a-InGaZnO4 at a low density of 4.75 g/cm³, O atom (bonded to 3 Ga; 2.97 Å from the defect) at an O vacancy holding two H (charge +2; as one H on metal and a hydroxyl; the missing O was bonded to 1 Ga and 2 Zn; nearest metals Ga at 1.8 Å, Zn at 2.5 Å, Zn at 2.8 Å, In at 3.1 Å and Ga at 3.7 Å) | r²SCAN (remark: such values missed their lab check; a learned potential made the glass) | NQCC C_Q for ¹⁷O: 5.29 MHz | η_Q: 0.81